{"compound": "CdGe2I6", "space_group": "C2/m, No. 12", "method": "r2SCAN+rVV10", "mh* (harmonic average over directions) [m0]": 1.003}
{"compound": "Mg2SrCs2S4", "space_group": "C2/m, No. 12", "method": "HLE17", "remark": "doubtful", "mh* (harmonic average over directions) [m0]": 1.934}
{"compound": "InLiAg2Br2Cl4", "space_group": "P1, No. 1", "method": "r²SCAN", "remark": "doubtful", "mh* (harmonic average over directions) [m0]": 1.595}
{"compound": "BiNa3S4", "space_group": "I-42m, No. 121", "method": "HSE", "remark": "doubtful", "mh* (harmonic average over directions) [m0]": 2.166}